Simulation summary

## C on Ga's site with added H near the interface of Al2O3 on cation-terminated In0.5Ga0.5As(001), 2.9 Å beneath interface 1 in In₀.₅Ga₀.₅As, upper cation-terminated (001) In₀.₅Ga₀.₅As–Al₂O₃ interface
HSE06 hybrid DFT results
remark: one site in one model; includes a wider rearrangement of the stack; the defect moves or rebonds away from this site; not checked against measurements
E_bind(H) referenced to H interstitial 7.3 Å deep in In₀.₅Ga₀.₅As, E_F at valence-band maximum of In₀.₅Ga₀.₅As, positive for binding: 1.70 eV
energy to release H into an interstitial site 7.3 Å into In₀.₅Ga₀.₅As, Fermi level mid-gap in In₀.₅Ga₀.₅As: 1.94 eV
ΔE_b (positive if bound) with respect to H_i 7.3 Å deep in the In₀.₅Ga₀.₅As, E_F = E_CBM(In₀.₅Ga₀.₅As): 2.46 eV